Simulation summary

Cd1 Hg3 Mg2 O6 (P1) by revTPSS (remark: doubtful: it includes the strain energy of another functional's geometry) -> mixing energy relative to Hg2MgO3 and Cd2MgO3 in the Cmc21 structure -0.922 meV per atom